Computed values

NiAs-type SnCu, Pd(Sn) center, dopant: Pd, 12.5%
functional: PBEsol
density of states within about 0.4 eV of the Fermi level: 0.366 states/eV per atom

strontium magnesium indium germanide Sr2Mg4InGe3 (P-4m2, tetragonal), neutral Mg(Ge) center (4-fold site), 30-atom simulation cell
functional: r²SCAN
density of states within about 0.4 eV of the Fermi level: 0.234 states/eV per atom

scandium hafnium telluride ScHf3Te8 (C2/m, monoclinic)
functional: LDA
density of states within about 0.4 eV of the Fermi level: 0.299 states/eV per atom

HfPt3Se5Te3 (P3m1), As substituting for Te (site 2 of 3), 1 in 9
functional: r2SCAN+rVV10
density of states within about 0.4 eV of the Fermi level: 0.232 states/eV per atom

lanthanum platinum boride LaPt3B (P4mm, tetragonal), Au(Pt) center (9-fold site), dopant: Au, 5.56%
functional: OFR2
density of states within about 0.4 eV of the Fermi level: 0.291 states/eV per atom

zirconium molybdenum vanadium sulfide ZrMo2VS8 (Pmm2, orthorhombic)
functional: r2SCAN+rVV10+SOC
density of states within about 0.4 eV of the Fermi level: 0.492 states/eV per atom

Mg-Zr-Rh compound MgZrRh (Pnma, orthorhombic)
functional: OFR2
density of states within about 0.4 eV of the Fermi level: 0.621 states/eV per atom

Ta-Nb-W compound TaNb3W4 (Pmmm, orthorhombic), Mo(W) center (next to 8 Nb), dopant: Mo, 25%
functional: PBEsol
density of states within about 0.4 eV of the Fermi level: 0.696 states/eV per atom

δ1-MoN
functional: LDA
density of states within about 0.4 eV of the Fermi level: 0.564 states/eV per atom

titanium tantalum carbide TiTa5C3 (R3, rhombohedral)
functional: TM
density of states within about 0.4 eV of the Fermi level: 0.486 states/eV per atom

Y5S7 (C2/m)
functional: TASK
density of states within about 0.4 eV of the Fermi level: 0.123 states/eV per atom

lanthanum silver silicide La2AgSi (P21/m, monoclinic), neutral Si(i) center, 32-atom simulation cell
functional: HSE06
density of states within about 0.4 eV of the Fermi level: 0.677 states/eV per atom

zirconium zinc nitride Zr2ZnN (Cmcm, orthorhombic)
functional: optPBE-vdW
density of states within about 0.4 eV of the Fermi level: 0.481 states/eV per atom

Au5Sn (R32), Bi substituting for Sn, 1 in 4
functional: LDA
density of states within about 0.4 eV of the Fermi level: 0.302 states/eV per atom

barium hafnium bismuth oxide Ba3Hf2BiO9 (P-3, trigonal), Eu(Ba) center (site 2 of 2), 1/9 substitution
functional: PBEsol
remark: doubtful: the average over energy may be far from the value at the Fermi level itself, and can even change the other way
density of states within about 0.4 eV of the Fermi level: 0.339 states/eV per atom

La-Pt-Zn-Ga compound La2PtZn3Ga4 (P-4m2, tetragonal)
functional: rev-vdW-DF2
density of states within about 0.4 eV of the Fermi level: 0.436 states/eV per atom

calcium rhodium nickel antimonide Ca2RhNi3Sb4 (P-4m2, tetragonal)
functional: HSE12
density of states within about 0.4 eV of the Fermi level: 0.394 states/eV per atom

strontium palladium antimonide SrPd6Sb4 (P-6m2, hexagonal)
functional: LDA
density of states within about 0.4 eV of the Fermi level: 0.480 states/eV per atom

Ru-Pd-Ga-Al compound RuPdGaAl (Pmmm, orthorhombic), neutral Va(Pd) center, 32-atom simulation cell
functional: HSE06
density of states within about 0.4 eV of the Fermi level: 0.205 states/eV per atom

AgCuIn4 (Fmmm)
functional: HSE06
density of states within about 0.4 eV of the Fermi level: 0.305 states/eV per atom

Sc4PSe2S (P2/m, monoclinic)
functional: HSE06
density of states within about 0.4 eV of the Fermi level: 0.349 states/eV per atom

Pd-Cu-Ag compound PdCu2Ag6 (Immm, orthorhombic)
functional: N12
density of states within about 0.4 eV of the Fermi level: 0.262 states/eV per atom
energy of mixing from PdCu8 and PdAg8 in the I4/mmm structure: 51.99 meV/atom

hafnium silicide Hf2Si (I4/mcm, tetragonal)
functional: optB88-vdW
density of states within about 0.4 eV of the Fermi level: 0.489 states/eV per atom

Ga5AlN5As (Cm, monoclinic), neutral Va(N) center (site 2 of 5), 36-atom simulation cell
functional: r²SCAN
density of states within about 0.4 eV of the Fermi level: 0.099 states/eV per atom